According to LDA, In4YN5 (I4/m) (using the YSc4N5 cell parameters) has a calculated Eg (direct) of 1.202 eV. At the PBEsol level, CrGaP (P-62m) (+0.8% strain applied along the [1-100] axis) shows a mean atomic volume of 12.8 A^3/atom. According to PBEsol, ordered Sn0.25Ge0.75 (Cm) ([001]–[100] shear strain: +4.5%) has a mean distance to the closest neighbouring atom of 2.501 Å, a shortest bond length from Ge to its first coordination sphere of 2.459 Å and a maximum first-shell bond length around germanium of 2.649 Å. According to HSE06@PBE, BiNaO2 (C2/c) has a calculated band gap of 1.97 eV.